A Zr-on-Hf substitution (Zr_Hf) (site 1 of 2) in Hf₃VN₄ (space group R3̄m) (with 16.7% zirconium) was studied in RPBE, where its near-Fermi-level density of states (DOS, window half-width ≈ 0.4 eV) equals 0.453 states/eV per atom.

WMo₂S₄Se₂ (space group P3m1) was studied in PBE, where its computed largest Eg near the Fermi energy equals 0.571 eV and its computed occupied-unoccupied gap equals 0.571 eV.

The (111) surface of face-centered cubic gold (9.6-Å-thick slab) was studied in r2SCAN, where its near-Fermi-level density of states (DOS, window half-width ≈ 0.2 eV) equals 0.294 states/eV per atom.

Within SevenNet-0 (machine-learned potential), the neutral Ti vacancy (V_Ti) (4-fold site) in a sheet of Ti₂N₂FBr (24-atom supercell, referenced to the pure elements) is found to have a formation energy E_f of 8.67 eV.